| compound | space group | case | method | result |
|---|---|---|---|---|
| clausthalite (lead selenide) | - | interstitial As (Asᵢ) | r²SCAN+rVV10 | Q_Bader(As), q = +3 0.45 e; Q_Bader(As), q = +1 0.10 e; Q_Bader(As), q = -1 -0.35 e |
| cubic MgZn₇Se₈ | F4̄3m, no. 216 | As substitutional on Mg (As_Mg), an ordered alloy | DFT-r2SCAN | Q_Bader(As), q = +2 0.64 e; Q_Bader(As), q = +1 0.65 e; Q_Bader(As), q = 0 0.42 e; Q_Bader(As), q = -1 0.20 e |
| GaAl3P4 | P-43m | As on Al's site, an ordered alloy | DFT-r2SCAN | Q_Bader(As), q = +2 0.28 e; Q_Bader(As), q = +1 0.34 e; Q_Bader(As), q = 0 0.39 e |